[r2SCAN] HfZr₂C₃ in I4/mmm, #139, P at the C position (next to 4 Hf and 2 Zr), substituted fraction x = 1/15: unit-cell edge length a = 3.344 Å, c-axis lattice parameter = 14.19 Å, ⟨dNN⟩ (dopant site, 6-fold coordination) = 2.488 Å, atomic volume change ΔΩ/Ω0 = 2.708 %
[r2SCAN+rVV10] Tl2O in R-3m: unit-cell edge length a = 3.504 Å, c-axis lattice parameter = 38.20 Å; vs experiment: a = 3.516, c = 37.67 Å (trigonal)